MgSn2Se4 (C2/m), recoil-free γ-ray resonance absorption by tin-119 by r2SCAN+rVV10 → Sn Mössbauer isomer shift with respect to CaSnO3 or SnO2 3.28 mm/s, nuclear quadrupole splitting of Sn 1.51 mm/s, EFG V_zz (Sn) -18.2 ×10²¹ V/m², Sn quadrupolar asymmetry parameter η_Q 0.03
Sc3IrPd2Sn3 (P-62m) by DFT (r2SCAN) → d_NN(Ir–Sn) 2.72 Å, d_NN(Pd–Sn) 2.75 Å, d_NN(Sc–Ir) 2.90 Å
Co(SH)S (P21/m) by r2SCAN+rVV10 → calculated E_g^dir 1.19 eV
Y5Sc5Sn6 (Amm2) by DFT (r2SCAN) → d_NN(Sc–Sn) 2.97 Å, d_NN(Y–Sn) 3.03 Å
La3Y13O24 (P1) by DFT (r2SCAN) → d_NN(Y–O) 2.24 Å, d_NN(La–O) 2.34 Å
Ti2MnCu (Fm-3m) by DFT (r2SCAN) → E_f -0.07 eV per atom
PuTiBr6 (C2/m) by r2SCAN+U+rVV10 → effective DOS N_v (T = 300 K) 1.5e+21 per cm³, separation of the two highest valence bands in the VBM spin channel 0.15 eV, ΔE to VB top of opposite spin 1.43 eV
K3Fe2Cl8 (P-1) by hybrid DFT (HSE06) → max abs(m) in Fe atomic spheres 3.75 μ_B
C12H12N2O3 (P-1) by r2SCAN+rVV10 → number of 2p electrons per nitrogen atom in filled states 2.7, VBM-referenced center of mass of the occupied N 2p partial DOS -7.07 eV
Ti3ZnIn2 (P4/mmm) by DFT (r2SCAN) → K_0 105 GPa
NaIr3B2 (P6/mmm) by DFT (r2SCAN) → real part ε_1 of the complex permittivity for 633 nm light -0.96, ε_2 at 633 nm 6.2
AlAsTe (P213) by hybrid DFT (HSE06) → calculated energy band gap 0.90 eV